Simulation summary

AlAs2Ga (P1), neutral gallium interstitial, supercell size: 24 atoms
functional: r2SCAN
largest displacement magnitude among host-lattice atoms: 0.174 angstrom

Cu2In (Fd-3m), neutral boron at an interstitial site, supercell size: 24 atoms
functional: r2SCAN
largest displacement magnitude among host-lattice atoms: 0.569 angstrom